Simulation summary

[r2SCAN] Sr2CuO2Br (R-3m, #166), (0001) slab: IP = 5.89 eV
[r²SCAN+rVV10] AlB2-type hafnium diboride: magnetic moment per atom = 0.00 μB per atom
[r2SCAN] ScAuGe (P6_3mc, #186): mass density = 9.33 g/cm3, decomposition energy ΔE_d (compound minus competing phases) = -51 meV per atom, energy of cohesion = 4.56 eV per atom, density of states at the Fermi level = 0.14 per eV per atom
[r2SCAN] Zn16PoS15 (I-43m, #217): compression modulus = 75 GPa
[r2SCAN] thallium(I) orthoborate (P6_3/m, #176): magnetic moment per atom = 0.00 μB per atom
[r²SCAN, against HSE06's band edges] ordered Cd0.25Zn0.75Se (P-43m, #215), Li substitutional on Zn: depth of the deepest CTL from the closest band edge = 0.15 eV, acceptor transition level of the dopant relative to the valence-band maximum = 0.15 eV
[r2SCAN] PtCu26 (Fm-3m, #225): theoretical band gap = 0.00 eV
[r²SCAN+rVV10] SrAlGeH (P3m1): mass density = 4.08 g/cm3, decomposition energy ΔE_d (compound minus competing phases) = -63 meV per atom, energy of cohesion = 3.65 eV per atom
[PBEsol] Ga27BiAs26 (F-43m, #216): atomic volume = 22.9 Å³ per atom
[r2SCAN] Cu26Sb (Fm-3m, #225): magnetic moment per atom = 0.00 μB per atom
[r2SCAN] Ca15CoS16 (I4/mmm): shear modulus = 43 GPa, elastic modulus (E) = 105 GPa
[r2SCAN] Ga27GeAs26 (F-43m): shear modulus = 42 GPa, elastic modulus (E) = 105 GPa
[r2SCAN] ScAu2Ga (Fm-3m, #225): atomic volume = 17.7 Å³ per atom
[r2SCAN] Mg26MnO27 (Fm-3m, #225): E_f = -2.96 eV per atom
[r²SCAN+rVV10] BaRhIn2 (Cmcm): mass density = 7.64 g/cm3, decomposition energy ΔE_d (compound minus competing phases) = -19 meV per atom, energy of cohesion = 3.93 eV per atom, density of states at the Fermi level = 0.42 per eV per atom
[r2SCAN] Zn16TeS15 (I-43m): shear modulus = 35 GPa, elastic modulus (E) = 91 GPa
[r²SCAN+rVV10] La2SnTe (P4/mmm): atomic volume = 34.6 Å³ per atom
[r2SCAN] LaMg2Ge2 (P4/mmm, #123): mass density = 4.92 g/cm3, decomposition energy ΔE_d (compound minus competing phases) = 16 meV per atom, energy of cohesion = 3.65 eV per atom, density of states at the Fermi level = 0.32 per eV per atom
[r²SCAN+rVV10] Sr2CuO2I (R-3m), (0001) surface, another cut (remark: may be polar): surface energy σ = 1.29 J m⁻²
[r2SCAN] cristobalite-type boron phosphate (I-4, #82): magnetic moment per atom = 0.00 μB per atom
[r²SCAN+rVV10] orthorhombic OsB2 (Pmmn), (110) surface: workfunction = 5.61 eV
[r²SCAN+rVV10] AlB2-type zirconium diboride, (10-12) slab: surface energy σ = 3.82 J m⁻²
[r2SCAN] ScAu4 (I4/m), (231) surface: workfunction = 4.63 eV
[r2SCAN] LiSc2Re (Fm-3m, #225), (111) slab: workfunction = 3.11 eV